DFT results

Crystal & Space group & System & Method & Remark & Magnetic moment [μB/atom] \\
\hline
NpPt & Cmcm & +1% biaxial strain in the (001) plane & DFT-r2SCAN & - & 2.1 \\
Hf2FeNi9 & P4/mmm & - & r²SCAN+rVV10 & - & 0.4 \\
Co$_2$Pt & #63 & parallel spin configuration & DFT (LDA) & - & 1.2 \\
Se$_4$TaV & #13 & - & DFT-PBEsol & - & 0.1 \\
FeIO$_6$Rb & #149 & - & DFT-PBEsol & - & 0.2 \\
Ag$_3$IrNiPt$_2$ & #8 & - & DFT-r2SCAN & - & 0.3 \\
Mn$_5$Ta$_4$Y & #123 & - & DFT-PBEsol & - & 0.1 \\
Co7Ni5 & Pmm2 & - & DFT-HSE06 & doubtful: the cell isn't fully relaxed & 1.6 \\
FeHf$_2$Ir$_3$ & #65 & [001] axis strained uniaxially by -0.75% & DFT-r2SCAN & - & 0.4 \\
GaMn$_2$O$_6$V & #146 & - & DFT (LDA) & - & 1.0 \\
C$_6$CrNb$_2$Ta$_3$ & #156 & [1-100] axis strained uniaxially by -4.5% & MS-PBEl & - & 0.2 \\
Fe$_4$ReV & #216 & biaxial ε$_∥$ = -1%, (001) plane & DFT-r2SCAN & - & 1.7 \\